DFT results

Ag2 Au8 Mn1 (C2/m, no. 12) was studied in r²SCAN, where its bulk modulus equals 139 GPa.
Co2 F8 Sb1 Sr1 (P1̄, no. 2) was studied in r²SCAN+U, where its bulk modulus equals 59 GPa.
Ga4 La3 Ru4 (I4̄3m, no. 217) was studied in r²SCAN, where its bulk modulus equals 110 GPa.
Ca1 O3 Zr1 (Pbam, no. 55) was studied in r²SCAN, where its bulk modulus equals 163 GPa. Measurements on Ca1 O3 Zr1 (Pnma) find a bulk modulus of 154 GPa.
La6 Ru1 Zn5 (Immm, no. 71) was studied in r²SCAN, where its bulk modulus equals 55 GPa.
Within r²SCAN, Ag2Sc2HfS6 (P-31m) is found to have a bulk modulus of 66 GPa.
Ca3 In1 N3 (Cmcm, no. 63) was studied in r²SCAN, where its bulk modulus equals 79 GPa.
Within r²SCAN+rVV10, CH₅FO₄PSc (P2₁2₁2₁, no. 19) is found to have a bulk modulus of 24 GPa.
Within r²SCAN, B1 Ni3 Sr1 (Imma, no. 74) is found to have a bulk modulus of 106 GPa.
Within r²SCAN, Al6 Cr1 (Cmcm, no. 63) is found to have a bulk modulus of 92 GPa.
Zn12Sn (I4/mmm) was studied in r²SCAN, where its bulk modulus equals 80 GPa.
Within r²SCAN+rVV10, HfVTe4 (P2/m) is found to have a bulk modulus of 33 GPa.
Within r²SCAN, La6 O12 W1 (R3̄, no. 148) is found to have a bulk modulus of 131 GPa.
Hf2 Ni2 Pd2 Sb4 Zr1 (Pm, no. 6) was studied in r²SCAN, where its bulk modulus equals 115 GPa.
YNiCu11 (C2/m) was studied in r²SCAN, where its bulk modulus equals 143 GPa.
Within r²SCAN, Au4 Cu5 Ni1 (P4/mmm, no. 123) is found to have a bulk modulus of 164 GPa.